DFT results

Compound & Space group & Case & Theory & Remark & Result \\
\hline
Cs$_{2}$PbI$_{4}$ & C2/m & - & MACE-MPA-0 (machine-learned potential) & - & bulk elastic modulus 12 GPa \\
KLiTe & Pnma & - & HISS & - & calculated band-gap energy 3.7 eV \\
In$_{2}$GaAl$_{2}$Sb$_{5}$ & R3m & under 1 GPa pressure & r2SCAN+D4+SOC & doubtful: the gap is so narrow that the bands may be crossed or inverted & calculated band-gap energy 0.1 eV \\
Ba$_{3}$Au$_{2}$Zn$_{2}$As$_{4}$ & P$\bar{3}$m1 & - & HSE & - & cell volume per atom 26 Å^3/atom \\
Ca2MgVO4 & Cmmm & - & PET-OMat-S (machine-learned potential) & not the ground state & cell volume per atom 12 Å^3/atom \\
LiBa$_{4}$AgC$_{2}$O$_{10}$ & I$\bar{4}$2m & - & HSE & - & C33 104.2 GPa; C44 18.35 GPa; Poisson's ratio ν$_{H}$ in the Hill approximation 0.314; longitudinal acoustic velocity (polycrystalline average) 4.486 km/s; transverse acoustic velocity v$_{T}$ in polycrystalline form 2.334 km/s; θ$_{D}$^el 318.5 K \\
MgYCuP$_{2}$ & P3m1 & - & r2SCAN+SOC & - & calculated lowest direct band-gap energy E$_{dir}$ 1.446 eV \\
B$_{2}$NAs & R3m & in the B$_{2}$NP lattice & HSE & - & calculated band-gap energy 0.0 eV \\
Pb$_{2}$SrS$_{3}$ & P$\bar{3}$m1 & - & LDA & - & calculated lowest direct band-gap energy E$_{dir}$ 0.913 eV \\
YSc$_{2}$InN$_{4}$ & I$\bar{4}$m2 & - & EV93 & doubtful & average high-frequency dielectric constant 9.733; long-wavelength refractive index n$_{∞}$ averaged over polarisation directions 3.120 \\
ordered Mg$_{0.2}$Cd$_{0.8}$Se & R3m & - & GGA-PBEsol & - & bulk elastic modulus 51 GPa \\
MgHgGe2As4 & I-4 & +2.4% uniaxial strain along [001] & vdW-DF2 & - & cell volume per atom 29 Å^3/atom \\
Ag$_{2}$ZnGeTe$_{4}$ & I$\bar{4}$ & +2.4% shear, axes [100] and [001] & revTPSS & - & calculated band-gap energy 0.2 eV \\
AlCu & Cmcm & - & GGA-PBEsol & - & density of electronic states g(E) within roughly 0.2 eV on either side of the Fermi level 0.278 states/eV per atom; ⟨v$_{F}$⟩ 9.879 10⁵ m/s; Drude ħω_p (rms average over x, y and z) 8.399 eV; bulk resistivity × MFP, directional mean 8.285 10⁻¹⁶ Ω m² \\
W$_{3}$VCN & Imm2 & (010) in-plane biaxial strain of -1.5% & GGA-PBEsol & - & cell volume per atom 11 Å^3/atom \\
Mn$_{3}$MoCo$_{4}$ & I4/mmm & - & GGA-PBEsol & doubtful & density of electronic states g(E) within roughly 0.4 eV on either side of the Fermi level 0.924 states/eV per atom; degree of spin polarisation around E$_{F}$ -8.06 %; shear modulus (VRH average) 144.4 GPa; E$_{Hill}$ 360.6 GPa; Γ-point frequency of the computational cell's topmost phonon branch 300.3 cm^-1; maximum site-projected spin moment 2.283 Bohr magnetons \\